Task: estimate the a learned potential (on structures that it relaxed and DFT didn't) result for Mg$_{3}$B$_{2}$N$_{4}$ (Ibam) (ion: Mg, by: vacancy, directions: 1).
Answer: vacancy-mediated Mg migration barrier (MLIP) 1.13 eV